compound & space group & functional & result \\
\hline
Na2Al2SeS3 & C2 & DFT (PBEsol) & elastic-constant Debye temperature T_D 243.1 K \\
WCr₂PtC & P4/mmm & MACE-MPA-0 (machine-learned potential) & elastic-constant Debye temperature T_D 441.7 K \\
VPt3 & Pm-3m & SOGGA & elastic-constant Debye temperature T_D 364.6 K \\
SrIn₂S₄ & I422 & r2SCAN meta-GGA & elastic-constant Debye temperature T_D 244.5 K \\
AuLiS & Cmcm & DFT (PBEsol) & elastic-constant Debye temperature T_D 143.2 K; direction-averaged hole mass m_h (harmonic mean) 0.687 mₑ \\
ordered NbW₀.₅Mo₀.₅ & P4/mmm & DFT (PBEsol) & elastic-constant Debye temperature T_D 357.6 K \\
Al₂B₄PAs₅ & Cm & SevenNet-l3i5 (machine-learned potential) & elastic-constant Debye temperature T_D 434.0 K \\
Ni₃Ag₃Ga₂ & Pmmm & r2SCAN meta-GGA & elastic-constant Debye temperature T_D 315.8 K \\
Ti2MoAl & P4/mmm & r2SCAN meta-GGA & elastic-constant Debye temperature T_D 439.2 K \\
LiAgGa₂Se₄ & I4̄ & DFT (PBEsol) & elastic-constant Debye temperature T_D 220.7 K \\
Sc₃Au₂Zn₂Sn₂ & Cm & r2SCAN meta-GGA & elastic-constant Debye temperature T_D 278.1 K \\
Cu₄Al₃ & R3 & PET-MAD-S 1.6 (machine-learned potential) & elastic-constant Debye temperature T_D 318.1 K \\